Simulation summary

solid Mg(C9H15BN)2 (C9H15BN has SMILES CC1=CB(N(C)C)C=C(C)[CH-]1), molecular crystal, SG P21/c, 2 f.u./primitive cell
functional: rev-vdW-DF2
remark: this method missed its lab check on differences between like compounds; this functional's sublimation energies depend on the pseudopotentials
sublimation energy excluding zero-point and thermal contributions: 131.8 kJ mol⁻¹
enthalpy of sublimation at 298 K: 126.9 kJ mol⁻¹
intermolecular cohesive energy (molecules fixed in their crystal conformation): 134.1 kJ mol⁻¹
single-molecule energy change on optimisation in vacuo from the solid-state geometry: -2.3 kJ mol⁻¹

atomic chlorine (one atom) on freestanding 1L 1H-WS$_{2}$ with one vacancy in the top S sublayer
functional: HSE06-D3(BJ) on r2SCAN+rVV10 geometries
remark: r2SCAN+rVV10 missed the one such barrier measured; bonds of the sheet break open; partly strain, at r2SCAN+rVV10's lattice constant
transition-state energy for permeation relative to the free atom: 5.01 eV
energy relative to ½ Cl$_{2}$ at the transition state for passing through: 6.33 eV
energy relative to an adatom on the pristine sheet, at the transition state for passing through: 5.78 eV